anatase polymorph of TiO2 with 4 Mg and 8 Ta incorporated substitutionally at Ti sites for every 12 formula units, most stable of the configurations tested, unstressed P-1 structure, axes as in ideal anatase with a ≤ b | LDA (remark: the same calculation in PBEsol on the r2SCAN+rVV10 structure missed its lab check) | clamped-ion permittivity ε_∞,a 4.41 | ε_∞ along b 4.60 | optical permittivity ε_∞ along c 4.20
8-formula-unit perovskite CaTiO3 cell containing 1 Y and 1 Ta in place of Ti atoms, lowest-energy configuration found, zero stress, space group P1, pseudocubic axes with a ≤ b ≤ c | PBEsol on r2SCAN+rVV10 geometries (remark: this method missed its lab check) | clamped-ion permittivity ε_∞,a 5.58 | ε_∞ along b 5.60 | optical permittivity ε_∞ along c 5.40